DFT results

With DFT-r2SCAN, we obtain for C diffusion along the (21-31) twin boundary in hcp Ru (remark: this method missed its lab check) an energy of substitutional C relative to the lowest-energy C configuration there of 1.32 eV and an energy of interstitial C above the most favourable C configuration there of 0.00 eV.
Calculations on a carbon–nitrogen defect pair (C_Ge–N_Ge) in germanium (at the measured lattice, charge -2, spin 1/2, about C1 symmetry, nucleus: Ge with 4 Ge at 2.45 to 2.53 Å, 2.53 Å from the atom with the most spin) with DFT-HSE06 (remark: probably depends on the cell's size; rough, as it's sensitive to the k-mesh; the isotropic part lacks core polarization) yield an a_iso(⁷³Ge) of -23.7 MHz and a uniaxial part (A∥ − A_iso)/2 of the Ge-73 hyperfine tensor of -3.43 MHz.